Simulation summary

## bare Pt(111), one impact of a neutral 14.3 eV Xe atom, incident at 45° from the normal, on a line that passes 1.09 Å from Pt at the top and 1.00 Å from Pt at the top, slab at 0 K, at the moment of the greatest force on the projectile
RPBE on r²SCAN geometries results
remark: not checked against measurements; one trajectory, not a mean
potential energy referenced to the undisturbed surface and a distant projectile: 7.08 eV

## clean Si(100)-p(2×2) with buckled dimers, one impact of a neutral 12 eV H atom, incident along the normal, aimed at a point 0.1 Å from the middle of the widest gap between the top atoms, on a line that passes 2.00 Å from Si 1.4 Å below the top and 0.10 Å from Si 2.7 Å below the top, slab at 0 K, at the moment of the greatest force on the projectile
RPBE on r²SCAN geometries results
remark: not checked against measurements; one trajectory, not a mean
potential energy referenced to the undisturbed surface and a distant projectile: 11.39 eV